Simulation summary

Formula & Space group & Functional & Result \\
\hline
zirconium triselenide (ZrSe$_3$) & P2$_1$/m & HSE06 with spin-orbit coupling & E$_{inv}$ (HSE06, negative for inverted bands) 1.10 eV; energy gap E$_g$ from HSE06 with spin-orbit interaction 0.52 eV; HSE06 topological band gap 0.00 eV \\
InScSe$_2$ & R-3m & r²SCAN+rVV10 & net magnetic moment μ 0.00 μB/atom \\